First-principles data

Within DD-PBE0 on HSE06 geometries, a complex of magnesium at a substitutional site and germanium at a substitutional site (Mg_C–Ge_C) in diamond (carbon) (charge -1, spin 1/2, about Cs symmetry, nucleus: C with 4 C at 1.49 to 1.58 Å, 2.24 Å from the atom with the most spin, mean of 2 alike) is found to have an isotropic ¹³C hyperfine coupling constant of 35.6 MHz, a b(¹³C) (where A∥ = a + 2b) of 1.52 MHz and a net unpaired spin inside the atomic Voronoi polyhedron of 0.019 electrons. Within DD-PBE0 on HSE06 geometries, an osmium-for-silicon substitution (Os_Si) in 4H-silicon carbide in #186 (4H polytype, charge +2, spin 1, on the quasi-cubic site of Si, about C3v symmetry, nucleus: C with 4 Si at 1.87 to 1.90 Å, 3.64 Å from the atom with the most spin, mean of 6 alike) is found to have an isotropic ¹³C hyperfine coupling constant of 1.23 MHz, a b(¹³C) (where A∥ = a + 2b) of 0.56 MHz and a net unpaired spin inside the atomic Voronoi polyhedron of 0.006 electrons.